First-principles data

When GeO$_{2}$ (space group P4$_{1}$2$_{1}$2) (P = 6 GPa) is calculated with r2SCAN+D3(BJ) (remark: doubtful: it includes the strain energy of another functional's geometry), the enthalpy relative to the P6222 phase is -194.8 meV per atom.
When NiMg$_{2}$ (space group I4/mcm) (P = 20 GPa) is calculated with WC (remark: doubtful: it includes the strain energy of another functional's geometry), the enthalpy relative to the P6222 phase is 8.26 meV per atom.
When CO$_{2}$ (space group P3$_{2}$21) (P = 9 GPa) is calculated with DFT (PBEsol), the enthalpy relative to the P6222 phase is -206.6 meV per atom.
We ran Vashishta (force field) on SiO$_{2}$ (space group P3$_{1}$21) (P = 5 GPa) and found that its enthalpy relative to the P6222 phase is -40.78 meV per atom.